DFT results

Crystal  Space group  Functional  Remark  CBM effective mass [m₀]
C16H8Br2N2O2  P2_1/c  r2SCAN+D3(BJ)  doubtful  7.97